First-principles data

Task: estimate the r2SCAN+rVV10 result for C5H9LiO2 (space group P21/c).
Answer: C11 24.0 GPa, C12 9.5 GPa, C13 10.5 GPa, C22 25.7 GPa, C23 8.4 GPa and C33 15.4 GPa